DFT results

| Crystal | Case | Method | Remark | ΔE_rem (minimum over sites found, any ligands supplied by the surface) [eV] |
|---|---|---|---|---|
| O/Ru(10-10) with 4.4 O atoms nm⁻² adsorbed on the originally clean surface | removal of one surface atom as Ru(g), 0.92 nm² cell | RPBE//r2SCAN+rVV10 | not checked against measurements; an upper bound; r2SCAN+rVV10's magnetism here may be an artefact | 6.57 |
| hydroxylated m-ZrO2(-111) (4.5 bridging OH/nm²) after adsorption of 6.0 HF/nm² | removal of one surface atom as H2O(g), 1.33 nm² cell | rev-vdW-DF2//r2SCAN+rVV10 | not checked against measurements; a rebuilt layer, which a real surface needn't reach; an upper bound | 0.91 |
| O/Pt(111) with 7.5 O atoms nm⁻² adsorbed on the originally clean surface | removal of one surface atom as PtO2(g), 0.80 nm² cell | rev-vdW-DF2//r2SCAN+rVV10 | not checked against measurements; a rebuilt layer, which a real surface needn't reach; an upper bound | 4.11 |
| pristine Cu(110) surface | removal of one surface atom as Cu(g), 0.72 nm² cell | r2SCAN+rVV10 | not checked against measurements; an upper bound | 4.51 |
| originally bare NiO(100) in which 0.7 O per nm² were replaced by 2 Cl apiece | removal of one surface atom as NiCl2(g), 1.38 nm² cell | rev-vdW-DF2//r2SCAN+rVV10 | not checked against measurements; an upper bound | 3.32 |
| slab of Mo(110) with preadsorbed O (0.50 ML, 2×1 pattern, threefold hollow positions) and 14.3 F atoms subsequently adsorbed per nm² | removal of one surface atom as MoO2F2(g), 1.12 nm² cell | rev-vdW-DF2//r2SCAN+rVV10 | not checked against measurements; a rebuilt layer, which a real surface needn't reach; an upper bound | 3.86 |
| AlN(10-10), with one OH on each top Al and one H on each top N, after adsorbing 4.3 HF per nm² | removal of one surface atom as NH3(g), 0.93 nm² cell | RPBE//r2SCAN+rVV10 | not checked against measurements; a rebuilt layer, which a real surface needn't reach; an upper bound; the starting surface has a lower form | 0.22 |
| silicon (100) surface, initially bare with p(2×2) buckled dimers, with 6.8 × 10¹⁴ Cl atoms/cm² adsorbed | removal of one surface atom as SiCl2(g), 1.18 nm² cell | r2SCAN+rVV10 | not checked against measurements; an upper bound | 5.60 |
| diamond(100)(2×1) + 4.0 H/nm², adsorbed on the bare symmetric-dimer surface | removal of one surface atom as CH4(g), 1.01 nm² cell | r2SCAN+rVV10 | not checked against measurements; an upper bound; its electronic state is in doubt; r2SCAN+rVV10's magnetism here may be an artefact | 9.31 |
| hydroxylated MgO(111), with 13.1 bridging OH per nm², after adsorbing 8.7 HF per nm² | removal of one surface atom as MgF2(g), 0.92 nm² cell | RPBE//r2SCAN+rVV10 | not checked against measurements; a rebuilt layer, which a real surface needn't reach; an upper bound | 5.35 |
| β-Si3N4(0001) (6.0 NH2 nm⁻², 6.0 NH nm⁻²) covered with 4.0 nm⁻² of adsorbed HF | removal of one surface atom as NH3(g), 1.50 nm² cell | rev-vdW-DF2//r2SCAN+rVV10 | not checked against measurements; an upper bound | 0.48 |
| hydroxylated monoclinic HfO2(-111), with 2.3 terminal OH and 2.3 bridging OH per nm², after adsorbing 6.1 HCl per nm² | removal of one surface atom as HfCl4(g), 1.31 nm² cell | rev-vdW-DF2//r2SCAN+rVV10 | not checked against measurements; an upper bound | 5.17 |
| H-passivated Si0.5Ge0.5(100)-2×1 (1 H/dimer atom) at an added O coverage of 0.8 atoms nm⁻² | removal of one surface atom as SiO(g), 1.23 nm² cell | RPBE//r2SCAN+rVV10 | not checked against measurements; a rebuilt layer, which a real surface needn't reach; an upper bound; one random arrangement of the alloy | 3.46 |
| fluorinated rutile SnO2(110) surface (4.7 terminal and 4.7 bridging F per nm²) after adsorption of 4.7 HF per nm² | removal of one surface atom as H2O(g), 1.29 nm² cell | RPBE//r2SCAN+rVV10 | not checked against measurements; a rebuilt layer, which a real surface needn't reach; an upper bound; sensitive to the slab's thickness | 0.54 |
| initially bare wurtzite ZnO(10-10), after adsorbing 1.5 HBr per nm² | removal of one surface atom as H2O(g), 1.34 nm² cell | HSE06//r2SCAN+rVV10 | not checked against measurements; an upper bound | 3.52 |
| initially bare RuAl(110), after adsorbing 12.0 F per nm² | removal of one surface atom as Ru(g), 1.00 nm² cell | r2SCAN+rVV10 | not checked against measurements; a rebuilt layer, which a real surface needn't reach; an upper bound; r2SCAN+rVV10's magnetism here may be an artefact | 7.65 |
| initially clean rutile TiO2(110) with 5.2 adsorbed HF molecules per nm² | removal of one surface atom as H2O(g), 1.15 nm² cell | r2SCAN+rVV10 | not checked against measurements; a rebuilt layer, which a real surface needn't reach; an upper bound; sensitive to the slab's thickness | 1.22 |
| GaAs(110) (initially clean) + 0.7 HF(ads) per nm² | removal of one surface atom as GaF(g), 1.35 nm² cell | RPBE//r2SCAN+rVV10 | not checked against measurements; an upper bound | 1.44 |
| initially bare amorphous InGaZnO4, after replacing 6.0 O per nm² by 2 F each | removal of one surface atom as ZnF2(g), 1.16 nm² cell | HSE06//r2SCAN+rVV10 | not checked against measurements; an upper bound; one patch of a glass that a learned potential made | 2.82 |
| (010) surface of NiSi (indexed in Pnma with b as the shortest axis), initially clean, following adsorption of 3.5 iodine atoms per nm² | removal of one surface atom as Ni(g), 1.13 nm² cell | RPBE//r2SCAN+rVV10 | not checked against measurements; a rebuilt layer, which a real surface needn't reach; an upper bound; the starting surface has a lower form | 5.01 |
| S adsorbed on clean NiAl(110), coverage 8.7 nm⁻² | removal of one surface atom as Ni(g), 0.92 nm² cell | RPBE//r2SCAN+rVV10 | not checked against measurements; a rebuilt layer, which a real surface needn't reach; an upper bound | 4.47 |
| Ir(111), with a quarter layer of O in fcc hollows (2×2), after adsorbing 11.8 Cl per nm² | removal of one surface atom as IrCl3(g), 1.02 nm² cell | rev-vdW-DF2//r2SCAN+rVV10 | not checked against measurements; a rebuilt layer, which a real surface needn't reach; an upper bound; r2SCAN+rVV10's magnetism here may be an artefact | 3.73 |
| Cl adsorbed on clean InP(110), coverage 5.4 nm⁻² | removal of one surface atom as PCl3(g), 1.47 nm² cell | r2SCAN+rVV10 | not checked against measurements; a rebuilt layer, which a real surface needn't reach; an upper bound | 3.64 |
| 4H-SiC(0001), with one H on each top Si atom, after adsorbing 4.1 HF per nm² | removal of one surface atom as SiF4(g), 0.98 nm² cell | r2SCAN+rVV10 | not checked against measurements; a rebuilt layer, which a real surface needn't reach; an upper bound; on the hexagonally stacked one of this polytype's two terraces | 2.92 |